LAK on r2SCAN geometries gives a Ga atom (bonded to 4 O at 1.81 to 1.86 Å) in amorphous In-Ga-Zn oxide (In:Ga:Zn = 2:1:2) (defect-free, quenched sample 6) (remark: such values missed their lab check; a learned potential made the glass) a quadrupole coupling C_Q of ⁷¹Ga of -12.0 MHz.